Computed values

Calculations on PtRhMo₂ [#25] with PBEsol + spin-orbit coupling yield a phonon energy at 50% accumulation of the 77 K electrical resistivity of 21 meV. Calculations on Li₄BH₁₀N₃ [#199] with r2SCAN yield a position of the strongest Raman peak of 3416 cm^-1, a percent area of the most intense Raman band of 25, a Raman efficiency of the strongest peak of 130 ×10⁻⁹ per cm per sr, a Raman efficiency (total) of 520 ×10⁻⁹ per cm per sr and an average electronic contribution to the dielectric constant of 2.54. Calculations on Ba₉Ge₄O [#87] with r2SCAN yield a 1D u_rms(Ba) at 0 K of 0.047 angstrom, a 1D u_rms(Ge) at 0 K of 0.051 angstrom and a 1D u_rms(O) at 0 K of 0.071 angstrom. With r2SCAN, we obtain for monocalcium aluminate (CaAl₂O₄) [#11] (calculated at 300 K) a lattice thermal conductivity (κ_l) along [100] of 22 W/m·K, a LTC along the b-axis of 16 W/m·K and a lattice thermal conductivity along the c axis of 12 W/m·K. Calculations on Ga₆Er [#125] with r2SCAN yield an electron-phonon resistivity at 300 K of 26.0 uOhm cm. Calculations on mobile holes (h⁺) in calcium titanium oxide (CaTiO₃) [#74] with r2SCAN + spin-orbit coupling yield an absolute Seebeck coefficient S(T = 300 K) at doping level N = 1e+18 cm⁻³ of 646 μV/K, an absolute Seebeck coefficient S(T = 300 K) at doping level N = 1e+19 cm⁻³ of 448 μV/K, an absolute Seebeck coefficient S(T = 300 K) at doping level N = 1e+20 cm⁻³ of 252 μV/K and an absolute Seebeck coefficient S(T = 300 K) at doping level N = 1e+21 cm⁻³ of 91 μV/K. Calculations on 3C-silicon carbide [#216] with r2SCAN (remark: signs depend on the cell's orientation) yield an EO coefficient r41 of -0.48 pm/V. Calculations on triclinic nickel metavanadate with r2SCAN+U yield a magnetisation μ_0M of 0.24 T. With HSE06 + spin-orbit coupling, we obtain for n-type carriers in bismuth diselenide (BiSe₂) [#12] a (PF/τ)_max (300 K, abs(S) ≥ 100 μV/K) of 2.6 ×10¹⁰ W/(m K² s), a (PF/τ)_max (600 K, abs(S) ≥ 100 μV/K) of 7.0 ×10¹⁰ W/(m K² s) and a (PF/τ)_max (900 K, abs(S) ≥ 100 μV/K) of 24 ×10¹⁰ W/(m K² s). Calculations on the Zr 3d core level of Zr₃GeO₈ [#121] (reference: zirconium, in space group 194) with r2SCAN yield an electron binding energy with the valence band edge E_v taken as zero of 179.70 eV, a shift in binding energy of 0.90 eV, an initial-state CLS of -1.18 eV and a core-level shift due to final-state effects of 2.08 eV. With r2SCAN, we obtain for MgBi₄O₈ [#1] a maximum thickness-shear-mode (TSM) coupling coefficient k² of 35.3 %, a maximum e_31,f of 2.39 C/m2 and an energy harvesting figure of merit in the optimum orientation of 17.8 GPa. Calculations on yttrium ruthenate pyrochlore with PBEsol+U yield a frequency of the highest polar LO mode of 694 cm^-1. Calculations on K2Pd3S4 [Fddd] (at 300 K) with r2SCAN yield a 50% thermal conductivity accumulation frequency of 84 cm^-1 and a 90% thermal conductivity accumulation frequency of 160 cm^-1. Calculations on InCuGeSe₄ [#82] with HSE06 + spin-orbit coupling yield a Seebeck coefficient S_a of the undoped material at 900 K of -644 μV/K and a Seebeck coefficient S_c of the undoped material at 900 K of -452 μV/K. Calculations on n-type carriers in Ga₂Ag₂GeO₆ [#12] with r2SCAN + spin-orbit coupling yield an absolute Seebeck coefficient S(T = 300 K) at doping level N = 1e+18 cm⁻³ of -380 μV/K, an absolute Seebeck coefficient S(T = 300 K) at doping level N = 1e+19 cm⁻³ of -192 μV/K and an absolute Seebeck coefficient S(T = 300 K) at doping level N = 1e+20 cm⁻³ of -58 μV/K. Calculations on Si₂TeSe₃ [#8] with r2SCAN+rVV10 yield a theoretical minimum direct band gap of 1.64 eV and a theoretical band gap in the presence of spin-orbit coupling of 1.50 eV. With r2SCAN+U, we obtain for NiGe(BO3)2 [R-3] (at 600 K) a grain-interior phonon thermal conductivity parallel to a at 100 nm grain size of 8.5 W/m·K, a single-grain lattice thermal conductivity κ_l (b axis, 100 nm grain) of 8.5 W/m·K and an intragrain lattice thermal conductivity along c for a grain size of 100 nm of 5.5 W/m·K. With r2SCAN+U, we obtain for VNbF₆ [#2] a pressure coefficient of the highest-frequency mode of -8.5 cm-1/GPa, a Grüneisen parameter of the highest-frequency mode of -0.15, a smallest Gruneisen parameter of phonon modes at 50 cm-1 and above of -1.2 and a K_0 of 10 GPa. With r2SCAN + spin-orbit coupling, we obtain for holes in LaNbO4 [P2/c] an absolute Seebeck coefficient S(T = 900 K) at doping level N = 1e+18 cm⁻³ of 801 μV/K, an absolute Seebeck coefficient S(T = 900 K) at doping level N = 1e+19 cm⁻³ of 603 μV/K, an absolute Seebeck coefficient S(T = 900 K) at doping level N = 1e+20 cm⁻³ of 405 μV/K and an absolute Seebeck coefficient S(T = 900 K) at doping level N = 1e+21 cm⁻³ of 216 μV/K. Calculations on GaBiTeO₆ [#149] with r2SCAN (remark: signs depend on the cell's orientation) yield a r22^ion of 1.46 pm/V and a r41^ion of -0.76 pm/V. With r2SCAN+U, we obtain for TaInNi₂O₆ [#146] a formation enthalpy of -2.09 eV per atom. Calculations on nickelaustinite (CaNiAsO₅H) (calculated at 600 K) with r2SCAN+U yield a phonon thermal conductivity of 2.1 W/m·K, an isotope-pure lattice thermal conductivity (LTC) of 2.1 W/m·K, a κ_lat (grain size 100 nm) of 1.9 W/m·K, a thermal diffusivity α (lattice only) of 0.64 mm²/s, an isochoric heat capacity Cv of 3.30 MJ/(m³ K) and a heat-capacity-weighted anharmonic linewidth (% of frequency) of 6.1. With r2SCAN+rVV10, we obtain for orthorhombic CuGeO3 [Pmma] (at 600 K) a 50% thermal conductivity accumulation frequency of 105 cm^-1 and a 90% thermal conductivity accumulation frequency of 267 cm^-1. Calculations on Zn₂CdMgO₄ [#121] with r2SCAN yield a gravimetric heat capacity at constant volume (298 K) of 0.478 kJ/(kg K).